Simulation summary

1. OSSb (I4/mmm): GGA-PBEsol cell volume per atom 17.0 Å^3/atom
2. C6H4F4I2N2 (P-1): mTASK calculated lowest direct band-gap energy E_dir 4.298 eV
3. Li2RhGa (F-43m), +1.2% biaxial strain in the (001) plane: GGA-PBEsol density 5.840 g/cm^3, average nearest-neighbor distance ⟨d_NN⟩ 2.583 Å, minimum distance from Li to its nearest neighbors 2.583 Å, maximum first-shell bond length around lithium 2.583 Å, ε_⊥ (normal to the (001) plane) -1.427 %
4. cubic perovskite BaNbO3, +0.5% (111) biaxial strain: rSCAN calculated VBM–CBM gap 0.00 eV
5. Fe3InSn2 (P6/mmm), at 4 GPa: PBEsol+DMFT largest local d moment surviving at long times in the paramagnet 1.452 Bohr magnetons, max. instantaneous d moment 2.116 Bohr magnetons, ratio of the quasiparticle effective mass to the band mass 3.706
6. BiI6InRb2 (R3): r²SCAN orientationally averaged effective hole mass (harmonic average) 0.169 m₀
7. Co4NbTi (P4122): optPBE-vdW magnetic moment 0.24 Bohr magnetons per atom
8. Fe3Al (I4/mmm), no spin: OFR2 electronic density of states near the Fermi level (within about 0.2 eV) 2.059 states/eV per atom